DFT results

| Compound | Space group | Case | Theory | Remark | Direction-averaged in-plane stress σ$_{ip}$ (positive for tension) [GPa] |
|---|---|---|---|---|---|
| monoclinic Na$_2$CuAg$_3$Cl$_6$ | C2 | biaxially strained by -2.4% in the (100) plane | DFT (r2SCAN) | doubtful: the cell's symmetry or starting geometry may have kept it from a lower structure | -0.443 |
| Zn4InGaO7 | P63/mmc | -3.6% biaxial strain in the (11-20) plane, other dimensions held | DFT-PBEsol | - | -14.50 |
| monoclinic SiO$_2$ | P2$_1$/c | +1.5% (100) biaxial strain, out-of-plane dimension fixed | Vashishta (force field) | - | 1.067 |
| orthorhombic Sb$_2$O$_5$ | Fdd2 | biaxially strained by +1% in the (001) plane | DFT-PBEsol | doubtful: two programs disagree under PBEsol | 0.862 |
| GeAs2Te4 | R-3m | +2.4% biaxial strain in the (0001) plane | DFT (LDA) | - | 2.113 |
| BN | Fmm2 | -2% biaxial strain in the (010) plane | r2SCAN+rVV10 | - | -24.94 |
| WSe3 | Pm-3m | +2.4% biaxial strain in the (001) plane | DFT (r2SCAN) | - | 3.622 |
| triclinic In$_2$AlGaSe$_4$ | P1 | +1.6% (001) biaxial strain, out-of-plane dimension fixed | DFT (r2SCAN) | - | 0.953 |
| tetragonal AgCu$_8$ | I4/mmm | biaxially strained by +1.6% in the (001) plane | HSEsol | - | 1.167 |
| Sn4SSeTe2 | R3m | +3.6% (11-20) biaxial strain, out-of-plane dimension fixed | PET-OMat-S (machine-learned potential) | - | 1.922 |
| hexagonal CaBi | P6$_3$/mmc | biaxially strained by -0.8% in the (0001) plane | hybrid DFT (HSE06) | - | -0.728 |
| orthorhombic TaNbMo$_8$ | Cmmm | biaxially strained by +2% in the (001) plane | DFT (r2SCAN) | - | 7.096 |
| Sr2Li2HfSe5 | C2/m | -1% biaxial strain in the (001) plane | BEEF-vdW | - | -0.918 |
| tetragonal WO$_3$ | P$\bar{4}$2$_1$m | biaxially strained by -1.5% in the (100) plane | DFT (r2SCAN) | - | -0.678 |
| Ag3As11 | Cm | +1% biaxial strain in the (001) plane | MACE-MPA-0 (machine-learned potential) | doubtful: a label or description may not fit the structure that was computed | 0.538 |
| rhombohedral Sn$_3$Si$_4$C$_3$ | R3m | biaxially strained by +1% in the (0001) plane | DFT-PBEsol | - | 1.360 |
| Ba2Zn4Bi3P | C222 | +1.5% biaxial strain in the (001) plane | hybrid DFT (HSE06) | - | 1.299 |
| Ag2PbBr4 | C2/m | -0.75% biaxial strain in the (010) plane | DFT-PBEsol | - | -0.136 |
| triclinic CaGe$_2$O$_5$ | - | biaxially strained by +2% in the (100) plane | DFT (r2SCAN) | - | 5.806 |
| rhombohedral Zn$_3$MoO$_6$ | R3 | biaxially strained by +2% in the (0001) plane | DFT-PBEsol | doubtful: two programs disagree under PBEsol | 1.002 |
| rhombohedral Ba$_3$Lu$_4$O$_9$ | R3 | biaxially strained by -2.4% in the (10$\bar{1}$0) plane | DFT-PBEsol | - | -5.514 |
| orthorhombic Ag$_2$AsS$_3$ | Imm2 | biaxially strained by -3% in the (100) plane | DFT (LDA) | - | -2.775 |
| trigonal GaB$_2$P$_3$ | P3m1 | biaxially strained by -0.8% in the (0001) plane | WC | doubtful: the k-mesh, or the interpolation on it, may be too coarse | -1.621 |
| trigonal In$_4$N$_2$PSb | P3m1 | biaxially strained by -1% in the (0001) plane | DFT (r2SCAN) | - | -1.065 |